First-principles data

Calculations on an Al atom (bonded to 4 O at 1.76 to 1.95 Å and 1 Zr at 3.20 Å; 1.8 Å from the defect's centre; 1.0 Å into the amorphous Al2O3 from the interface) at an O vacancy (charge +1; spin moment 1 μB; 0.5 Å into the amorphous Al2O3 from the interface) in a stack of a-ZrO2/a-Al2O3 stack with PBEsol ΔSCF on HSE06 geometries (remark: atoms' shifts narrowly missed their lab check; one small model of the interface; the frozen core made Al's shifts 12% off in test molecules) yield an initial-state component of the Al 2p binding-energy shift, referenced to the average peak position inside the pristine a-Al2O3 of 0.04 eV.